{"compound": "tetragonal O5PV", "space_group": "P4/nmm", "method": "PET-OMat-S+D3(BJ) (machine-learned potential)", "lowest ω_opt(Γ) (< 0 if imaginary) [cm-1]": 16.25}
{"compound": "monoclinic cadmium magnesium zinc telluride CdMgZnTe3", "space_group": "Cc", "method": "PBEsol+D3", "ΔE_f [eV/atom]": -0.42}
{"compound": "tetragonal WMoPt2 intermetallic", "space_group": "I4/mmm", "method": "HSE06", "remark": "doubtful: it includes the strain energy of another functional's geometry", "ΔE_f [eV/atom]": -0.25}
{"compound": "monoclinic GeSi3", "space_group": "P2/m", "method": "HSE12", "computed smallest valence-to-conduction band gap at the same k-point [eV]": 1.400}
{"compound": "tetragonal iron platinum nickel nitride FePtNi2N", "space_group": "P4/mmm", "method": "r2SCAN", "remark": "not the ground state", "magnetic moment [μB per atom]": 0.12}
{"compound": "trigonal BaO6SbV", "space_group": "P312", "method": "PBEsol", "average high-frequency dielectric constant": 4.780, "isotropically averaged refractive index n(λ → ∞)": 2.186}
{"compound": "tetragonal WPt2Cu intermetallic", "space_group": "P4/mmm", "method": "LDA", "average DOS within approximately ±0.2 eV of the Fermi level [states/eV per atom]": 0.448, "average electron speed at the Fermi level [10⁵ m/s]": 5.624}
{"compound": "YRhIn2", "space_group": "Cmcm", "method": "LDA", "remark": "doubtful: it includes the strain energy of another functional's geometry", "ΔE_f [eV/atom]": -0.68}
{"compound": "AgPbCl3", "space_group": "Pm", "method": "TASK", "CBM effective mass [m_e]": 0.97}
{"compound": "Ge4S2SeTe", "space_group": "P4mm", "method": "LAK", "mean atomic volume [A^3/atom]": 25.1}
{"compound": "tetragonal Ti4Cd3Hg intermetallic", "space_group": "I4/mmm", "method": "PBEsol", "average DOS within approximately ±0.2 eV of the Fermi level [states/eV per atom]": 1.068, "spin polarisation of the electronic states near the Fermi level [%]": -20.61, "polycrystalline shear modulus in the Voigt-Reuss-Hill approximation [GPa]": 48.86, "VRH-averaged elastic modulus E [GPa]": 126.5, "C11 [GPa]": 147.2, "C12 [GPa]": 67.43}
{"compound": "tetragonal Fe5Ni intermetallic", "space_group": "P4/mmm", "system": "-1.5% uniaxial strain along [001]", "method": "PET-OMat-S (machine-learned potential)", "remark": "not the ground state", "mean atomic volume [A^3/atom]": 11.5}
{"compound": "tetragonal Ta2Ag intermetallic", "space_group": "P4/nmm", "system": "on the lattice of Ta2Pd", "method": "r2SCAN", "mean distance to the closest neighbouring atom [angstrom]": 2.788, "average distance from the Ag site to its 14 nearest neighbors [angstrom]": 2.973}
{"compound": "trigonal Al6AsP5", "space_group": "P3m1", "method": "PBEsol", "C13 [GPa]": 45.68, "C33 [GPa]": 161.4, "C44 [GPa]": 39.13, "Poisson's ratio ν_H in the Hill approximation": 0.276, "Vickers hardness H_V from an empirical formula [GPa]": 6.706, "v_L (polycrystal) [km/s]": 7.441}
{"compound": "orthorhombic ZrPd2 intermetallic", "space_group": "Fddd", "method": "PBEsol", "v_L (polycrystal) [km/s]": 4.610, "transverse wave speed c_T in a polycrystalline solid [km/s]": 1.625, "Debye temperature from elastic constants [K]": 215.4}
{"compound": "Fe7Al2", "space_group": "P-3m1", "system": "at 3 GPa", "method": "r2SCAN", "lowest ω_opt(Γ) (< 0 if imaginary) [cm-1]": 125.4}
{"compound": "tetragonal As3In4P", "space_group": "P-4m2", "method": "PBEsol", "mean atomic volume [A^3/atom]": 27.5}
{"compound": "cubic FeCo2Ga intermetallic", "space_group": "Fm-3m", "system": "+0.75% uniaxial strain along [111]", "method": "r2SCAN", "average DOS within approximately ±0.2 eV of the Fermi level [states/eV per atom]": 0.410, "average electron speed at the Fermi level [10⁵ m/s]": 4.807, "spin polarisation of the electronic states near the Fermi level [%]": -10.19, "max. atomic spin moment m_s [μB]": 2.965, "strain energy [meV/atom]": 0.720, "tension-positive uniaxial stress [GPa]": 2.558}
{"compound": "hexagonal MgRhAl intermetallic", "space_group": "P-62m", "method": "PBEsol", "ΔE_f [eV/atom]": -0.56}
{"compound": "orthorhombic Au3NbSe2Te2", "space_group": "Cmm2", "system": "on the lattice of Ag3NbSe2Te2", "method": "HSE06", "computed band gap [eV]": 1.20}
{"compound": "orthorhombic barium copper oxide BaCu3O4", "space_group": "Cmmm", "method": "sX-LDA", "remark": "doubtful", "computed band gap [eV]": 3.05}
{"compound": "ZrAl7", "space_group": "Fm-3m", "method": "PET-MAD-S 1.6 (machine-learned potential)", "bulk elastic modulus [GPa]": 83}
{"compound": "CdCN2", "space_group": "I-42d", "system": "+0.75% biaxial strain in the (100) plane", "method": "HSE06", "computed band gap [eV]": 3.78}
{"compound": "rhombohedral Cd3Mg2Se3Te2", "space_group": "R3m", "method": "PBEsol", "C13 [GPa]": 31.16, "C33 [GPa]": 71.70, "C44 [GPa]": 12.16, "Poisson's ratio ν_H in the Hill approximation": 0.357, "v_L (polycrystal) [km/s]": 3.605, "transverse wave speed c_T in a polycrystalline solid [km/s]": 1.701}